Simulation summary

| Crystal | Symmetry | System | Method | Remark | Result |
|---|---|---|---|---|---|
| alpha-Al2O3 | - | Mg substitutional on Al paired with a H interstitial, charge +1, spin 1/2, about C1 symmetry, nucleus: Al with 6 O at 1.85 to 1.95 Å, 1.92 Å from the atom with the most spin | PBEsol on HSE06 geometries | this charge is never the stable one; the isotropic part lacks core polarization | isotropic ²⁷Al HFCC -13.5 MHz; axial hyperfine coupling constant b of ²⁷Al with A∥ = a + 2b 0.74 MHz |
| amorphous 4:2:3 indium-gallium-zinc oxide | - | O atom (bonded to 1 In, 1 Ga and 2 Zn; 3.47 Å from the defect) at interstitial H (charge -1; as a hydroxyl; nearest metals Zn at 2.3 Å, Zn at 2.3 Å, Zn at 2.5 Å, In at 2.7 Å and In at 3.1 Å) | r²SCAN | not checked against measurements; a learned potential made the glass; it may ionize in a larger cell; metals trap two of the electrons, and in HSE06 such forms are almost never as stable as charge +1; without the cell's charged background, about 0.2 eV higher per unit of positive charge; with the core hole its sign may differ | O 1s XPS binding energy shift (initial-state approximation) referenced to the mean of all O sites in the defect-free film 0.81 eV; initial-state oxygen 1s core-electron binding energy minus that of the same atom without the defect -0.08 eV |
| CN adsorbed on Rh(111) | - | - | rev-vdW-DF2 | - | net QTAIM charge on the adsorbate -0.58 e; ΔΦ_ads at an area of 1.01 nm² per adsorbate 0.23 eV; wavenumber of the stiffest harmonic adsorbate mode 1702 cm-1 |
| 4H-SiC | P63mc | F substitutional on C, 4H polytype, charge +1, on the C site with 4 Si at 1.89 Å, atom: Si with 1 F at 1.80 Å and 3 C at 1.82 to 1.86 Å, 1.8 Å from the defect | r2SCAN ΔSCF | such values missed their lab check; the frozen core may make Si's shifts 10 to 20% too large | Si 2p XPS chemical shift vs. the equivalent site in the defect-free crystal 1.46 eV; Si 2p BE shift referenced to the mean over Si sites in the pristine host 1.47 eV; initial-state component of the silicon 2p XPS chemical shift, referenced to the same crystallographic site in the defect-free host 1.46 eV; final-state contribution to the Si 2p core-level shift relative to the same site in the perfect crystal 0.00 eV |